Computed values

* gaseous AlCl2(NCO), name: dichloro(isocyanato)aluminium: ωB97M-V//ωB97X-D3(BJ) Al 3s weight in the excess-electron MO of the relaxed anion 37 %, Al 3p weight in the excess-electron MO of the relaxed anion 32 %, Cl 3p weight in the excess-electron MO of the relaxed anion 16 %, excess-electron orbital weight outside the occupied free-atom shells (relaxed anion) 9 %, root-mean-square (RMS) radius of the orbital occupied by the extra electron in the geometry-optimized anion 2.0 Å
* gaseous Al(O)Me, name: methyloxoaluminium: ωB97M-V//ωB97X-D3(BJ) Al 3s weight in the excess-electron MO of the relaxed anion 31 %, Al 3p weight in the excess-electron MO of the relaxed anion 25 %, O 2p weight in the excess-electron MO of the relaxed anion 15 %, C 2p weight in the excess-electron MO of the relaxed anion 7 %, C 2s weight in the excess-electron MO of the relaxed anion 4 %, excess-electron orbital weight outside the occupied free-atom shells (relaxed anion) 16 %
* gaseous AlCl2(NMe3), name: dichloro(trimethylamine)aluminium: ωB97M-V//ωB97X-D3(BJ) Al 3s weight in the excess-electron MO of the relaxed anion 49 %, Al 3p weight in the excess-electron MO of the relaxed anion 23 %, Cl 3p weight in the excess-electron MO of the relaxed anion 18 %, excess-electron orbital weight outside the occupied free-atom shells (relaxed anion) 5 %, root-mean-square (RMS) radius of the orbital occupied by the extra electron in the geometry-optimized anion 2.1 Å
* gaseous AlMe(OSiH3), name: methyl(siloxo)aluminium: ωB97M-V//ωB97X-D3(BJ) Al 3s weight in the excess-electron MO of the relaxed anion 38 %, Al 3p weight in the excess-electron MO of the relaxed anion 33 %, C 2p weight in the excess-electron MO of the relaxed anion 12 %, excess-electron orbital weight outside the occupied free-atom shells (relaxed anion) 6 %, root-mean-square (RMS) radius of the orbital occupied by the extra electron in the geometry-optimized anion 2.1 Å
* gaseous AlF2I, name: difluoroiodoaluminium: ωB97M-V//ωB97X-D3(BJ) Al 3s weight in the excess-electron MO of the relaxed anion 41 %, Al 3p weight in the excess-electron MO of the relaxed anion 26 %, I 5p weight in the excess-electron MO of the relaxed anion 14 %, F 2p weight in the excess-electron MO of the relaxed anion 8 %, excess-electron orbital weight outside the occupied free-atom shells (relaxed anion) 10 %, root-mean-square (RMS) radius of the orbital occupied by the extra electron in the geometry-optimized anion 2.1 Å
* gaseous AlCl2(NEtMe), name: dichloro(ethylmethylamido)aluminium: ωB97M-V//ωB97X-D3(BJ) Al 3s weight in the excess-electron MO of the relaxed anion 33 %, Al 3p weight in the excess-electron MO of the relaxed anion 32 %, Cl 3p weight in the excess-electron MO of the relaxed anion 14 %, N 2p weight in the excess-electron MO of the relaxed anion 8 %, excess-electron orbital weight outside the occupied free-atom shells (relaxed anion) 8 %, root-mean-square (RMS) radius of the orbital occupied by the extra electron in the geometry-optimized anion 2.2 Å
* gaseous AlOI, name: iodooxoaluminium: ωB97M-V//ωB97X-D3(BJ) Al 3s weight in the excess-electron MO of the relaxed anion 40 %, O 2p weight in the excess-electron MO of the relaxed anion 18 %, I 5p weight in the excess-electron MO of the relaxed anion 17 %, Al 3p weight in the excess-electron MO of the relaxed anion 16 %, excess-electron orbital weight outside the occupied free-atom shells (relaxed anion) 8 %, root-mean-square (RMS) radius of the orbital occupied by the extra electron in the geometry-optimized anion 2.2 Å
* gaseous AlMe(SH), name: methyl(sulfanyl)aluminium: ωB97M-V//ωB97X-D3(BJ) Al 3s weight in the excess-electron MO of the relaxed anion 40 %, Al 3p weight in the excess-electron MO of the relaxed anion 31 %, S 3p weight in the excess-electron MO of the relaxed anion 9 %, C 2p weight in the excess-electron MO of the relaxed anion 8 %, excess-electron orbital weight outside the occupied free-atom shells (relaxed anion) 8 %, root-mean-square (RMS) radius of the orbital occupied by the extra electron in the geometry-optimized anion 2.2 Å
* gaseous Al(SiH3)Cl, name: chloro(silyl)aluminium: ωB97M-V//ωB97X-D3(BJ) Al 3s weight in the excess-electron MO of the relaxed anion 32 %, Al 3p weight in the excess-electron MO of the relaxed anion 30 %, Si 3p weight in the excess-electron MO of the relaxed anion 16 %, Cl 3p weight in the excess-electron MO of the relaxed anion 6 %, H 1s weight in the excess-electron MO of the relaxed anion 5 %, Si 3s weight in the excess-electron MO of the relaxed anion 5 %